According to LDA on r2SCAN+rVV10 geometries, a slab model of the orthorhombic Pca21 ZrO<sub>2</sub> (100) surface (free-standing, 6 cation layers) (spontaneous polarization along c, 1×2 cell, bare surfaces, co-doped with 1 Ta (on Zr) and 1 N (on O) per 51 Å², dopants in the outermost cation plane) (remark: not checked against measurements) has an E<sub>sol</sub> relative to monoclinic TaON (taken up) and monoclinic ZrO<sub>2</sub> (given off) of 0.040 eV per Ta and a Δ(E<sub>vac</sub>,near − E<sub>vac</sub>,far) on doping (faces near to and far from the dopants) of -0.26 eV.